Simulation summary

Crystal & Symmetry & Theory & Remark & Highest phonon wavenumber at q = 0 (without LO–TO splitting) [cm^-1] \\
\hline
TiTaO$_{4}$ & I4$_{1}$md & PBEsol+U & without LO-TO splitting & 835 \\